r2SCAN gives a neutral P interstitial in ZrHfAsP (R3m, No. 160) (28-atom host supercell) a density of states within about 0.4 eV of the Fermi level of 0.338 states/eV per atom.